First-principles data

- dinickel silicide [Pnma, No. 62], Br bound to the Si vacancy, Br adjacent to 10 Ni: RPBE on rescaled r2SCAN geometries (remark: not checked against measurements; the whole cell distorts with the interstitial, so it may depend much on the cell's size; the small cell strains the interstitial, raising its energy) interstitial Br–vacancy binding energy without zero-point correction (positive = attractive) 4.53 eV, zero-point-corrected vacancy binding energy E_bind of interstitial Br (ZPE from r2SCAN, positive when binding is favorable) 4.53 eV
- Ni3Al [Pm-3m], Br trapped at a vacancy of Ni, Br next to 8 Ni and 4 Al: RPBE on rescaled r2SCAN geometries (remark: not checked against measurements; run without spin, though r2SCAN would give the crystal moments; the small cell strains the interstitial, raising its energy) interstitial Br–vacancy binding energy without zero-point correction (positive = attractive) 4.17 eV, zero-point-corrected vacancy binding energy E_bind of interstitial Br (ZPE from r2SCAN, positive when binding is favorable) 4.20 eV
- TiAlN₂ (titanium aluminum nitride) [I4₁/amd, No. 141], Br bound to the N vacancy, Br adjacent to 3 Al, 3 Ti, 10 N: PBEsol on rescaled r2SCAN geometries (remark: not checked against measurements; the small cell strains the interstitial, raising its energy) interstitial Br–vacancy binding energy without zero-point correction (positive = attractive) 5.87 eV, zero-point-corrected vacancy binding energy E_bind of interstitial Br (ZPE from r2SCAN, positive when binding is favorable) 5.87 eV
- tantalum mononitride [P-6m2, No. 187], Br bound to the N vacancy, Br coordinated by 6 Ta and 8 N: RPBE on rescaled r2SCAN geometries (remark: not checked against measurements; the small cell strains the interstitial, raising its energy) interstitial Br–vacancy binding energy without zero-point correction (positive = attractive) 7.81 eV, zero-point-corrected vacancy binding energy E_bind of interstitial Br (ZPE from r2SCAN, positive when binding is favorable) 7.81 eV